Q: What does r2SCAN on HSE06 geometries give for a Zn–vacancy defect pair (Zn(Ga)–Va(P)) in cubic GaP (charge +1, spin 1/2, about C3v symmetry, nucleus: P with 4 Ga at 2.36 Å, 5.8 Å from the atom with the most spin, mean of 3 alike) (remark: this charge is never the stable one; the isotropic part lacks core polarization)?
A: The isotropic ³¹P hyperfine coupling a is 15.9 MHz and the axial ³¹P hyperfine coupling b (A∥ = a + 2b) is 3.31 MHz.

Q: What does DD-PBE0 on HSE06 geometries give for antisite P on the In sublattice in zincblende InP in F-43m (charge +1, spin 1/2, about C3v symmetry, nucleus: P with 4 P at 2.28 to 2.61 Å, part of the defect, 2.61 Å from the atom with the most spin) (remark: its structure isn't quite that of the measured centre; the isotropic part lacks core polarization)?
A: The isotropic ³¹P hyperfine coupling a is 2282 MHz and the axial ³¹P hyperfine coupling b (A∥ = a + 2b) is 21.5 MHz.

Task: estimate the DD-PBE0 on HSE06 geometries result for the complex formed by P at the Si position and vanadium at the Si position in 4H-SiC (4H polytype, charge 0, spin 1, on the quasi-cubic site of Si and the quasi-cubic site of Si, about C1 symmetry, nucleus: P with 4 C at 1.76 to 1.83 Å, part of the defect, 3.11 Å from the atom with the most spin) (remark: the isotropic part lacks core polarization).
Answer: isotropic ³¹P hyperfine coupling a 55.3 MHz and axial ³¹P hyperfine coupling b (A∥ = a + 2b) 2.45 MHz